MS-PBEl run on trigonal V2Hf3Se9Te (P3m1), Bi atom occupying a vanadium lattice site (next to 6 Se), 1 in every 6 substituted (remark: doubtful: it includes the strain energy of another functional's geometry) finished: substitution energy = 1.46 eV
DFT (r2SCAN) run on cubic RuMn4Ta (F-43m), neutral Ru vacancy, supercell size: 24 atoms (remark: doubtful: the average over energy may be far from the value at the Fermi level itself, and can even change the other way) finished: density of states within about 0.4 eV of the Fermi level = 1.200 states/eV per atom
DFT (PBEsol) run on tetragonal Zn2Ca2Sr (P4/mbm), Ga atom occupying a Zn lattice site, 1 in every 12 substituted finished: density of states within about 0.4 eV of the Fermi level = 0.817 states/eV per atom
OFR2 run on tetragonal Ir9Ta2Zr (P4/mmm), neutral interstitial H atom, 24-atom cell, chemical potentials of the pure elements (remark: doubtful: it includes the strain energy of another functional's geometry) finished: defect formation energy = 0.30 eV